DFT results

crystal  space group  method  result
GaZnIr2  Fm-3m  HSE06 hybrid DFT  theoretical band gap 0.00 eV
KInSe  Cmcm  r2SCAN meta-GGA  theoretical band gap 0.00 eV
NbSiC2  P63mc  r2SCAN meta-GGA  cell volume per atom 12.3 Å^3/atom
SnCu2S2Se  Cmc21  GGA-PBEsol  bulk modulus B_0 73 GPa